Calculated properties

1. Pt$_3$S$_2$Se$_2$Te$_2$ (C2/m, no. 12), (110) face, film thickness 11.0 Å: DFT-HSE06 vacuum work function 5.41 eV
2. Mg$_2$Ga (P6$_3$/mmc, no. 194), (0001) face, film thickness 14.4 Å: DFT-PBEsol vacuum work function 3.82 eV
3. MgMnZn$_6$ (Amm2, no. 38), (010) face, film thickness 4.1 Å: DFT-PBEsol vacuum work function 4.16 eV
4. Sc$_4$CS$_3$ (I4/mmm, no. 139), (100) face, film thickness 12.6 Å: DFT-PBEsol vacuum work function 2.99 eV
5. Mg$_5$AgSn$_4$ (P4/mmm, no. 123), (110) face, film thickness 9.4 Å: DFT-PBEsol vacuum work function 3.85 eV
6. HfNbAg, (100)-cut slab, thickness ≈ 8 Å, Li substituted for the outermost Ag: DFT-PBEsol vacuum work function 3.34 eV
7. Ca$_2$AlSi, (010)-cut slab, ~11 Å thick, indexed on the ordered crystal's axes, outermost Ca replaced by Li: DFT-HSE06 vacuum work function 3.94 eV
8. CaLa4N4 (I4/m), (001) surface, 7.9 Å film: SG4 vacuum work function 2.03 eV
9. Ir$_6$Al$_2$B (Fm-3m, no. 225), (111) face, film thickness 18.1 Å: DFT-r2SCAN vacuum work function 5.38 eV
10. Ir8Pd (I4/mmm), (001) surface, 5.7 Å film: BEEF-vdW vacuum work function 5.57 eV
11. CaMnFeSi2 (I-4m2), (100) surface, 7.7 Å film: DFT-HSE06 vacuum work function 3.84 eV
12. Ti$_2$VSi$_3$ (Amm2, no. 38), (010) face, film thickness 5.6 Å: BLYP vacuum work function 4.15 eV
13. U2Co2In (P4/mbm), (100) surface, 3.7 Å film: DFT-r2SCAN vacuum work function 3.29 eV
14. Nb$_5$Pd$_2$ (I4/mmm, no. 139), (100) face, film thickness 8.2 Å: DFT-HSE06 vacuum work function 3.77 eV
15. Zr2AuB2 (Cmmm), (110) surface, 9.1 Å film: MVS vacuum work function 3.24 eV
16. BaLaAu$_2$Sn$_2$ (P-3m1, no. 164), (11-20) face, film thickness 7.2 Å: DFT-HSE06 vacuum work function 3.67 eV
17. BaMgPdAl (R3m, no. 160), (11-20) face, film thickness 8.9 Å: DFT-PBEsol vacuum work function 3.07 eV
18. Y$_4$RhNi (C2/c, no. 15), (001) face, film thickness 7.6 Å: SOGGA vacuum work function 3.24 eV
19. Ir$_3$Zn$_2$ (R-3m, no. 166), (10-11) face, film thickness 4.7 Å: SOGGA vacuum work function 4.88 eV
20. BaCuSn$_2$ (Cmcm, no. 63), (001) face, film thickness 9.2 Å: DFT-r2SCAN vacuum work function 3.68 eV
21. TiMnRhCo (F-43m), (110) surface, 6.3 Å film: AM05 vacuum work function 4.27 eV
22. Zr$_4$Sn$_2$CN (P-3m1, no. 164), (11-20) face, film thickness 5.0 Å: DFT-r2SCAN vacuum work function 3.21 eV
23. B2 HfRu, (110) face, film thickness 13.6 Å: DFT-PBEsol vacuum work function 4.35 eV
24. NbFeGe (Pnma, no. 62), (001) face, film thickness 10.5 Å: vdW-DF vacuum work function 3.93 eV